Crystal & Symmetry & Functional & ΔE$_f$ [eV/atom] \\
\hline
cubic MoTa$_2$W & Fm-3m & PBEsol & -0.14 \\
trigonal C$_3$ThY$_2$ & P-3m1 & r²SCAN & -0.20 \\
CaPtN & P4/mmm & PBEsol & -0.77 \\
monoclinic B$_2$KNbO$_6$ & Cm & r2SCAN+rVV10 & -2.71 \\